Calculated properties

Crystal  Space group  System  Theory  Remark  Result
Ge3Hf2Sc3  P6_3/mcm  (10-10) slab  r2SCAN meta-GGA  -  r2SCAN molecular adsorption energy of CH4 -0.21 eV
K2Te14Zn13  P4_2/nmc  -  HSE06 hybrid DFT  -  calculated VBM–CBM gap 2.04 eV
cubic barium zirconium oxide  -  (110) slab  r2SCAN meta-GGA  on (110), nearest to O and Zr  r2SCAN energy of H2 fragments coadsorbed on neighboring sites -0.70 eV
AsPSe3  P2_1/c  -  r2SCAN+D4  -  mean atomic volume 27.1 Å^3/atom
ordered Ba0.5Sr1.5Ge  P2_1/m  -  r2SCAN meta-GGA  -  formation energy from the elements -0.65 eV per atom
AlBr6La  C2/c  -  r2SCAN+U ΔSCF, scaled to measurement  -  estimated position of the lowest-energy 4f–5d absorption of trivalent cerium 3.49 eV
Au3CaCuLu3Si4  P6_3/mmc  (10-12) slab  r2SCAN meta-GGA  perhaps lowered by a distortion  E_surf 1.31 J m⁻²
Pm2SiO4Se  Pbcm  -  HSE06 hybrid DFT  4f levels left out  calculated lowest direct bandgap 3.70 eV; calculated band gap with SOC 3.62 eV